Task: estimate the DFT-r2SCAN result for a (100) slab of monoclinic Pt6Ni5Al [C2/m] (t_film = 6.5 Å) (remark: doubtful).
Answer: electron work function 5.0 eV

Task: estimate the DFT-HSE06 result for a (101) slab of tetragonal TaW4Mo5 [P4/mmm] (t_film = 12.4 Å).
Answer: electron work function 3.9 eV

Q: What does DFT-PBEsol give for a (10-10) slab of hexagonal Pd2AgZn6 [P-62m] (t_film = 6.4 Å)?
A: The electron work function is 4.6 eV.

Task: estimate the DFT-PBEsol result for a (10-10) slab of trigonal V2W7 [P-3m1] (t_film = 3.8 Å).
Answer: electron work function 4.4 eV

Task: estimate the DFT-PBEsol result for a (110) slab of cubic VRuIrGa [F-43m] (t_film = 4.2 Å).
Answer: electron work function 4.8 eV

Task: estimate the DFT-r2SCAN result for a (100) slab of orthorhombic Y2Co2Zn [Immm] (t_film = 4.0 Å).
Answer: electron work function 3.1 eV

Task: estimate the DFT-r2SCAN result for a (110) slab of tetragonal FePt5 [P4/mmm] (t_film = 7.7 Å).
Answer: electron work function 5.3 eV

Q: What does DFT-r2SCAN give for the (100) surface of BaAl2Sn2 [P4/nmm] (10.1 Å film)?
A: The electron work function is 3.7 eV.

Task: estimate the r²SCAN+rVV10 result for a (100) slab of monoclinic chromium diphosphide [C2/m] (t_film = 14.1 Å).
Answer: electron work function 4.7 eV

Q: What does DFT-PBEsol give for a (001) slab of triclinic Ag8Cu [P-1] (t_film = 18.3 Å)?
A: The electron work function is 4.2 eV.

Task: estimate the rev-vdW-DF2 result for a (001) slab of tetragonal TaNb2 [I4/mmm] (t_film = 19.7 Å).
Answer: electron work function 3.8 eV

Q: What does HSEsol give for a (100) film of NiAu2In (about 8 Å thick ({110} on the underlying tetragonal axes), with Sn for the outermost In)?
A: The electron work function is 4.8 eV.

Q: What does DFT-HSE06 give for a (101) slab of tetragonal SrY4In5 [P4/mmm] (t_film = 11.1 Å)?
A: The electron work function is 3.3 eV.

Task: estimate the DFT (LDA) result for the (111) surface of UAl3 [Pm-3m] (12.2 Å film) (remark: not the ground state; doubtful).
Answer: electron work function 3.8 eV

Q: What does r²SCAN+rVV10 give for a two-dimensional crystal of orthorhombic Ni2BiS [Pmma] (2-layer)?
A: The electron work function is 4.2 eV.

Task: estimate the BEEF-vdW result for a (110) slab of tetragonal Sc4PtIn3 [P4/mmm] (t_film = 4.6 Å).
Answer: electron work function 3.8 eV

Task: estimate the DFT-HSE06 result for a (100) slab of monoclinic HfTi4MoN6 [C2/m] (t_film = 13.6 Å).
Answer: electron work function 3.4 eV

Task: estimate the DFT (LDA) result for a (100) slab of tetragonal ZrCuGeAs [P4/nmm] (t_film = 3.7 Å).
Answer: electron work function 4.8 eV

Task: estimate the r²SCAN+SOC result for the (100) surface of HfTi2Si2 [P4/mbm] (10.3 Å film).
Answer: electron work function 3.9 eV

Task: estimate the HISS result for a (010) slab of Y2Ni2Sn (about 11 Å thick, with platinum in place of the outermost nickel).
Answer: electron work function 3.9 eV

Q: What does DFT-PBEsol give for a (010) slab of honeycomb layered Na3SbCo2O6 (t_film = 4.5 Å)?
A: The electron work function is 3.3 eV.

Task: estimate the rev-vdW-DF2 result for a (101) slab of tetragonal WAl [P4/nmm] (t_film = 11.3 Å).
Answer: electron work function 4.2 eV

Q: What does GAM give for a (010) slab of monoclinic Ni3Sn2Sb2 [Cm] (t_film = 6.0 Å)?
A: The electron work function is 4.3 eV.

Task: estimate the HSE03 result for a (110) slab of tetragonal AgCu7 [P4/mmm] (t_film = 9.2 Å).
Answer: electron work function 4.2 eV

Q: What does r²SCAN+rVV10 give for the (001) surface of Rh2Ni3 [Immm] (19.2 Å film)?
A: The electron work function is 4.7 eV.

Q: What does DFT-HSE06 give for a (110) slab of tetragonal MgZrPd2 [P4/mmm] (t_film = 6.8 Å)?
A: The electron work function is 4.0 eV.

Task: estimate the DFT-HSE06 result for a (101) slab of tetragonal Zr3Au2In [P4/mmm] (t_film = 12.0 Å).
Answer: electron work function 3.8 eV

Task: estimate the DFT-PBEsol result for a (100) slab of tetragonal Au3Ag5 [I-4m2] (t_film = 8.1 Å).
Answer: electron work function 4.6 eV

Q: What does DFT (LDA) give for the (100) surface of La4Sn2O [I4/mmm] (9.6 Å film)?
A: The electron work function is 2.8 eV.

Q: What does DFT-r2SCAN give for a (10-10) slab of hexagonal CaMgAl [P-62m] (t_film = 13.5 Å)?
A: The electron work function is 3.1 eV.

Q: What does DFT-PBEsol give for a neutral Ta vacancy (site 1 of 2) in a sheet of Ta2W2MoS10 (30-atom cell)?
A: The electron work function is 5.8 eV.

Q: What does DFT-HSE06 give for a (11-20) slab of rhombohedral PtAg2Cu3 [R3m] (t_film = 5.4 Å)?
A: The electron work function is 4.3 eV.